[PET-MAD-S 1.6 (machine-learned potential)] PtAu₄Ag₄ (I4/mmm, No. 139) (remark: without LO-TO splitting): ω_max(Γ) = 148 cm^-1
[DFT-PBEsol] Sc₆Ru₃Pd₂ (Immm, No. 71): calculated energy gap = 0.00 eV
[DFT-r2SCAN] ZnGa2Se4 (Fd-3m): hole effective mass mh* harmonically averaged over directions = 0.568 mₑ
[DFT-PBEsol] NiZrGeAs (P4/nmm, No. 129), sheared by +0.75% between the [110] and [001] axes: N(E) within ~0.2 eV of EF = 0.765 states/eV per atom, spin polarisation in the vicinity of the Fermi level = -15.96 %, maximum site-projected spin moment = 0.118 μ_B, E_strain = 0.266 meV atom⁻¹, shear stress σs = 0.744 GPa
[DFT-HSE06] Sc₅CuSe₆S₂ (R3m, No. 160), biaxial ε∥ = +0.5%, (0001) plane: calculated energy gap = 1.98 eV
[DFT-HSE06] Cs₃Ag₂Cl₃IBr (I-4m2, No. 119): formation enthalpy = -1.41 eV atom⁻¹
[DFT-r2SCAN] La₂Zn₃In₅ (C2, No. 5): In-site bond distance averaged over the first neighbor shell = 2.827 Å
[rev-vdW-DF2] PSF₃ (Pmn2₁, No. 31), under 8 GPa pressure: conduction-band effective mass = 0.66 mₑ
[DFT-r2SCAN] C40 CrSi₂ (P6₂22, No. 180), ε = +1% along [0001], all other strain components zero: calculated minimum vertical band gap = 0.800 eV; vs experiment: unstrained CrSi2 (P6222): smallest direct gap = 0.67 eV (optical absorption)
[rev-vdW-DF2] ordered Hg₀.₅Cd₀.₅S₀.₅Te₀.₅ (R3m, No. 160): volume = 31.3 Å3/atom
[DFT-r2SCAN] Cu₅SnSi (P4/mmm, No. 123): formation enthalpy = 0.03 eV atom⁻¹
[SevenNet-0 (machine-learned potential)] Ta₂Ru₄NiIr (P4/mmm, No. 123) (remark: without LO-TO splitting): ω_max(Γ) = 200 cm^-1
[DFT-PBEsol] Hf₄AuAsO₂ (P-6m2, No. 187): volume = 15.4 Å3/atom
[BEEF-vdW] Ti₂Ir₆B (Fm-3m, No. 225): volume = 14.0 Å3/atom
[DFT-r2SCAN] TaCrFe₄ (P-3m1, No. 164), cell parameters taken from TaMoFe₄: average nearest-neighbor distance = 2.517 Å, ⟨d⟩ from the Cr site to its 16 NNs = 2.849 Å
[DFT-PBEsol] Ti₄RuFe₃ (I4/mmm, No. 139), biaxial ε∥ = -0.75%, (001) plane: volume = 12.7 Å3/atom
[PET-OMAD-S+D3(BJ) (machine-learned potential)] LiLuTe2 (R-3m) (remark: without LO-TO splitting): ω_max(Γ) = 242 cm^-1
[DFT (LDA)] FeMn₃Ni₃ (R3m, No. 160), uniaxial strain ε = -0.8% along [0001]: N(E) within ~0.2 eV of EF = 1.497 states/eV per atom
[HSEsol] Nb₄AlGeC₂ (P-6m2, No. 187): softest optical mode frequency at q = 0 (negative if unstable) = 97.21 cm^-1
[DFT (LDA)] BaYMn₄P₄ (P4/mmm, No. 123): N(E) within ~0.2 eV of EF = 0.878 states/eV per atom, spin polarisation in the vicinity of the Fermi level = -15.46 %, maximum site-projected spin moment = 0.413 μ_B
[SevenNet-0 (machine-learned potential)] Ge7Si (P-4m2): formation enthalpy = -0.01 eV atom⁻¹
[r2SCAN+D3(BJ)] SbP₅ (Cm, No. 8), biaxial ε∥ = -3%, (001) plane: volume = 19.6 Å3/atom
[DFT-PBEsol] CsRbK₄I₆ (C2/m, No. 12): calculated energy gap = 3.81 eV
[PET-OMAD-S (machine-learned potential)] BaYCuS₂Te (Cmcm, No. 63): volume = 26.3 Å3/atom
[WC] ordered Mg₀.₂₅Cd₀.₇₅Se₀.₂₅Te₀.₇₅ (Amm2, No. 38): hole effective mass mh* harmonically averaged over directions = 0.222 mₑ
[DFT-PBEsol] RbAlAsH (P6₃mc, No. 186): formation enthalpy = -0.44 eV atom⁻¹
[DFT-PBEsol] Sr2CoH5 (I4mm): elastic stiffness coefficient c13 = 21.75 GPa, elastic stiffness coefficient c33 = 97.45 GPa, elastic stiffness coefficient c44 = 26.43 GPa, Poisson's ratio νH in the Hill approximation = 0.231, longitudinal sound speed in the polycrystalline material = 4.666 km/s, transverse acoustic velocity vT in polycrystalline form = 2.758 km/s
[DFT-PBEsol] GdY₃Cu₂O₈ (Amm2, No. 38), uniaxial strain ε = -2% along [010]: volume = 12.0 Å3/atom
[MACE-MPA-0 (machine-learned potential)] VNi₄Si₅ (P3m1, No. 156): bulk modulus B = 156 GPa
[DFT-PBEsol] U₂OsC₂ (I4/mmm, No. 139), biaxial ε∥ = +3.6%, (001) plane (remark: without LO-TO splitting): ω_max(Γ) = 670 cm^-1
[SevenNet-l3i5 (machine-learned potential)] Fe3Al (I4/mmm), -2% biaxial strain in the (001) plane: E_strain = 2.513 meV atom⁻¹, average of the two in-plane principal stresses (tension taken as positive) = -1.311 GPa
[PET-MAD-S 1.6 (machine-learned potential)] TiIr2 (Pnma): θD from elastic constants = 381.8 K